Formula	System	Functional	Remark	Tilt of the tails from the surface normal [degrees]
clean Ru(0001)	ordered monolayer of the phosphonic acid C4H11O3P (R-PO(OH)2 → RPO3* + H2, R = butyl), 3.97 molecules per nm², 1 per cell	rev-vdW-DF2	this kind of calculation missed its lab check; such tilts were far too large	46
bare Co(0001)	ordered monolayer of the thiol C11H24S (R-SH → RS* + ½ H2, R = undecyl), 3.81 molecules per nm², 1 per cell	rev-vdW-DF2	this kind of calculation missed its lab check; such tilts were far too large	49